With r2SCAN, we obtain for a fluorine–oxygen defect pair (Fᵢ–Oᵢ) in Si (charge +1, C1 but nearly Cs symmetry, local vibrational mode: the highest of 3, an asymmetric Si-O-Si stretch) an isotope shift of the harmonic wavenumber (¹⁸O in place of ¹⁶O at the defect's O) of -46.7 cm-1 and an isotope shift of the harmonic wavenumber (³⁰Si in place of ²⁸Si at a Si 1.61 Å from the defect's O) of -5.2 cm-1.
Calculations on a titanium–carbon defect pair (Ti_{Si}–Cᵢ) in 4H-SiC (4H polytype, charge +2, Cs symmetry, local vibrational mode: the 2nd highest of 2, mainly a stretch of Si-C, in a phonon gap) with r2SCAN (remark: its lab check passed, but had no case like this) yield an isotope shift of the harmonic wavenumber (¹³C in place of ¹²C at the defect's C) of -8.5 cm-1 and an isotope shift of the harmonic wavenumber (³⁰Si in place of ²⁸Si at a Si 1.88 Å from the defect's C) of -4.4 cm-1.